First-principles data

substitutional N at the O site in a-InGaZnO with In:Ga:Zn = 1:3:2, at an O site originally bonded to Ga at 1.84 Å, Ga at 1.85 Å, Zn at 1.99 Å | hybrid DFT (HSE06) (remark: a learned potential made the glass; not checked against measurements, and a related check on crystals missed; one site in one model) | (-/+) level relative to the valence band maximum 1.78 eV
alpha-Al2O3, H_i-F_O, in its lowest form at each charge | hybrid DFT (HSE06) (remark: not checked against measurements) | (2-/0) level relative to the valence band maximum 7.75 eV | pressure coefficient of the (0/-2) charge transition level with respect to the valence band edge 29 meV/GPa | pressure coefficient of the (0/-2) transition level relative to the conduction band, as depth below the CBM 22 meV/GPa
near-interfacial V_O defect containing 2 added F atoms, a-Al2O3 on a-InGaZnO4, 1.5 Å into the amorphous InGaZnO4 from interface 1 | DFT (r2SCAN) (remark: one site in one model; shallow levels aren't counted) | stable charge state across the a-InGaZnO4 band gap 0.00 e
surface reaction Al(C2H5)2(ads) + RuF5(ads) → Al(C2H5)2F(ads) + RuF4(ads) on Al-terminated RuAl(100) | harmonic transition-state theory on rev-vdW-DF2 (remark: this method missed its lab check on barriers; a lower minimum lies just before the saddle) | log₁₀(k1/s⁻¹), forward step, per site with θ = 1 for each adsorbed reactant, T = 200 °C 10.3 | log₁₀(k1/s⁻¹), forward step, per site with θ = 1 for each adsorbed reactant, T = 300 °C 10.9 | log₁₀(k1/s⁻¹), forward step, per site with θ = 1 for each adsorbed reactant, T = 400 °C 11.3
Be5Zr (No. 191), r2SCAN structure | HSE06 + Boltzmann transport with a constant mean free path (remark: not checked against measurements) | transverse orbital magnetoresistance Δρ/ρ at Bλ = 100 T nm (averaged over three axes) 1.7 % | transverse orbital magnetoresistance Δρ/ρ at Bλ = 1000 T nm (averaged over three axes) 74 % | longitudinal orbital magnetoresistance Δρ/ρ at Bℓ = 100 T nm, averaged over three axes 0.43 % | longitudinal orbital magnetoresistance Δρ/ρ at Bℓ = 1000 T nm, averaged over three axes 6.0 %
the aqueous cleavage of the Si-O bond of Si(OH)2-O in the ring Si(OH)2O(SiH2O)4 (a cluster model of SiO2) by HF with H3O⁺, 3 further explicit waters, etchant at 1 mol/L, its parts already together, an alternative to the lowest path found, associative path | ωB97M-V/SMD//B3LYP-D4 (remark: this method missed its lab check) | Gibbs energy of activation at 25 °C taken as the largest increase from the reactants or any preceding minimum 63.5 kJ/mol
the gas-phase reaction NbMe5 → NbMe4 + Me | a collision-limit estimate on ωB97M(2)//PBE0-D3(BJ) (remark: not checked against measurements) | upper bound on log10(k∞/s⁻¹) at 200 °C -3.0 | upper bound on log10(k∞/s⁻¹) at 300 °C 0.8 | upper bound on log10(k∞/s⁻¹) at 400 °C 3.5
methylated a-SiO2 representing SiOCH, with surface densities of 2.8 nm⁻² for Si-CH3 and 1.4 nm⁻² for OH, reaction O-H* + Ru(PhEt)(Et-chd) → O-Ru(PhEt)(Et-chd·H)* (Ru(PhEt)(Et-chd) = (1-ethyl-1,4-cyclohexadiene)(ethylbenzene)ruthenium) at a full inhibitor layer of (dimethylamino)trimethylsilane (bound by SiMe3(NMe2) + H* → SiC3H9* + C2H7N; 0.7 per nm²), 1.45 nm² cell, gas at 10 Pa | transition-state theory on HSE06-D3(BJ)//r²SCAN+rVV10 (remark: not checked against measurements; a spectator ligand has slipped on or left its metal; crowded by its periodic images; one patch of a glass that a learned potential made; the slab may have a lower form; with estimated vibrations) | Arrhenius parameter Ea for the rate constant from the adsorbed state at 250 °C 2.28 eV | log10 of the rate constant from the adsorbed state in s⁻¹ at 250 °C -9.3 | log10 of the site-normalised forward rate (s⁻¹) at 250 °C, reverse step neglected -16.5
amorphous MoO3 with 4.1 OH per nm² (a model of molybdenum's native oxide), carrying the product of Mo(CO)6 → Mo(CO)5* + CO, reaction Mo(CO)5* + H2 → Mo(CO)4(H2)* + CO, 1.46 nm² cell, gas at 10 Pa | transition-state theory on optB88-vdW//r²SCAN+rVV10 (remark: not checked against measurements; from a constrained structure, not a true saddle; its electronic state is in doubt; one patch of a glass that a learned potential made; the precursor's own reaction is doubtful; with estimated vibrations) | log10 of the net turnover frequency in s⁻¹ at 150 °C, neglecting competing reactions -12.2 | log10 of the net turnover frequency in s⁻¹ at 250 °C, neglecting competing reactions -9.2 | log10 of the net turnover frequency in s⁻¹ at 350 °C, neglecting competing reactions -7.0 | log10 of the net turnover frequency in s⁻¹ at 450 °C, neglecting competing reactions -5.5
non-crystalline In–Ga–Zn oxide with [In]:[Ga]:[Zn] = 1:2:1, Ga atom (bonded to 4 O; 3.83 Å from the defect) at an O vacancy (charge +2; the missing O was bonded to 2 In and 1 Ga; nearest metals Ga at 2.0 Å, In at 2.0 Å, In at 2.9 Å, In at 3.4 Å and Ga at 3.5 Å) | DFT (r2SCAN) (remark: such values missed their lab check; a learned potential made the glass; includes a lasting rearrangement of the glass) | ⁷¹Ga quadrupolar coupling constant C_Q -12.6 MHz | electric field gradient asymmetry parameter 0.67
diamond cubic Si, H_i, in the lowest form on its migration path | hybrid DFT (HSE06) (remark: the same calculation in r2SCAN missed its lab check) | relaxation volume of the defect with charge +1, electron chemical potential at the VBM 9.3 Å3 | trace of the relaxation volume tensor for q = +1, EF at the CBM 6.4 Å3
GaInO4Zn (No. 10), V_In-Ga_Zn, Ga and Zn ordered in rows, charge -1, spin 1/2, on the In site with 6 O at a mean 2.19 Å, about Cs symmetry | hybrid DFT (HSE06) | spin population summed over all Ga atoms 0.00 electrons | spin population summed over all In atoms -0.01 electrons | spin population summed over all O atoms 1.01 electrons | spin population summed over all Zn atoms 0.01 electrons
AlN(0001) with 0.75 ML NH2 + 0.25 ML NH3 on the surface Al atoms, reaction N-H* + MoO2Cl2 → N-MoOCl2(OH)*, 1.00 nm² cell | HSE06-D3(BJ)//r²SCAN+rVV10 (remark: r2SCAN+rVV10 missed its lab check on barriers; a higher saddle may lie on the way; other bonds change too; the polar slab has an unscreened field) | TS energy relative to separated reactants -0.61 eV
gas-phase reaction AsH2(NEtMe) → AsH + HNEtMe | r²SCAN-D4//PBE0-D3(BJ) (remark: not checked against measurements) | reaction enthalpy at 298 K 121.3 kJ/mol
amorphous Si3N4 with 4.3 NH2 and 4.3 NH per nm², (cyclopentadienyl)tris(dimethylamido)hafnium adsorbed on a full inhibitor layer of 2,2,6,6-tetramethyl-3,5-heptanedione (enol) (bound by Hthd + NH2* → C11H19O2* + NH3; 1.7 per nm²), less one molecule per cell,, 1.16 nm² cell | optB88-vdW//r²SCAN+rVV10 (remark: not checked against measurements; one patch of a glass that a learned potential made; the reference layer relaxed to a lower form; the slab has a lower form) | molecular E_ads, negative for exothermic adsorption -1.21 eV
4H-CSi, H_i-Be_Si, on the quasi-cubic site of Si, net spin 1 μB at charge 0 and 0 μB at charge -1, in a metastable form at charge -1 | HISS (remark: this method missed its lab check) | (-/0) level relative to the valence band maximum 0.51 eV | (-/0) level's depth below the conduction band minimum 3.17 eV
β-Ga2O3, V_Ga, on the Ga site with 4 O neighbours at a mean 1.84 Å, net spin 1 μB at charge 0 and 2 μB at charge -1, in a metastable form at charge 0 | DFT (r2SCAN) (remark: one charge is never the lowest (negative U); may be a broken-symmetry spin state; such values missed their lab check) | effective harmonic phonon energy of the q = 0 potential energy curve in the 0/-1 configuration coordinate diagram 30 meV | reorganisation energy λ for q = -1, starting at the q = 0 equilibrium geometry 1.00 eV | S (q = -1, from the q = 0 geometry) 23 | effective harmonic phonon energy of the q = -1 potential energy curve in the 0/-1 configuration coordinate diagram 36 meV | spectral width of the emission at T = 0 K (e⁻ capture, initial q = 0) 0.49 eV
In2O3 in the amorphous state, In atom (bonded to 5 O at 2.07 to 2.21 Å), defect-free, quenched sample 1 | DFT (r2SCAN) (remark: such values missed their lab check, which had only other elements; a learned potential made the glass) | ¹¹⁵In NMR quadrupolar coupling parameter C_Q 147 MHz | electric field gradient asymmetry parameter 0.19
shorted MIM capacitor with a wurtzite AlN(0001) dielectric and Al(110) electrodes, 8 cation planes thick, fcc Al strained to fit the film, abrupt single-domain model, planes counted from the interface that the polarization points away from | r²SCAN+rVV10 (remark: not checked against measurements) | layer-resolved out-of-plane cation–anion polar shift (cation layer 1) 0.60 Å | layer-resolved out-of-plane cation–anion polar shift (cation layer 2) 0.59 Å | layer-resolved out-of-plane cation–anion polar shift (cation layer 3) 0.59 Å | layer-resolved out-of-plane cation–anion polar shift (cation layer 4) 0.59 Å | layer-resolved out-of-plane cation–anion polar shift (cation layer 5) 0.59 Å | layer-resolved out-of-plane cation–anion polar shift (cation layer 6) 0.59 Å
product complex for MoCl5 + Si(NH2)4 → Mo(NH2)Cl4 + SiCl(NH2)3 in the gas phase, doublet; second reactant: a molecular model of an amino group; surface modeled: silicon nitride | ωB97X-D3(BJ) | length of the Mo–Cl bond that is cleaved in the reaction 4.15 Å | MBO of the Mo–Cl bond that breaks in the reaction 0.00 | length of the Si–N bond that is cleaved in the reaction 3.36 Å | MBO of the Si–N bond that breaks in the reaction 0.03 | r(Mo–N) for the bond made in the reaction 1.90 Å | MBO(Mo–N) for the bond formed during the reaction 1.38
pristine NiAl (110) facet, Cl atom (bonded to Mo, and to Al of the surface; Cl-Mo 2.68 Å, Cl-surface Al 2.25 Å) of intact adsorbed MoOCl4, coverage 1.08 per nm² | r²SCAN+rVV10 (remark: may be in another magnetic state; at best metastable, as a reacted form is lower) | vertical distance above the highest heavy atom of the adsorbate-free surface 2.4 Å
HfO2 (Pca21), C on O's site, charge +1, spin 1/2, on the O site with 4 Hf at a mean 2.18 Å, about C1 symmetry | r²SCAN on HSE06 geometries (remark: the electron may be partly the host's own) | spin population summed over all C atoms 0.64 electrons | spin population summed over all Hf atoms 0.10 electrons | spin population summed over all O atoms 0.25 electrons
the gas-phase dissociation RuH(PF3)2⁺ → Ru(PF3)2⁺ + H | ωB97M-V//ωB97X-D3(BJ) (remark: not checked against measurements) | ΔE_diss(0 K) 2.80 eV
silicon dangling bond back-bonded to three silicon atoms near the interface of HfO2 with Si(001), 0.6 Å into the Si from interface 1, the upper (001) face of Si against HfO2, total charge +1, reaction: Si-H + H in a bond of the channel → bare Si + H2 | hybrid DFT (HSE06) (remark: one path at one site in one model; this method missed its lab check) | Ea (forward) 2.49 eV | ETS − EFS 1.84 eV | energy difference between final and initial states, E_f − Ei 0.65 eV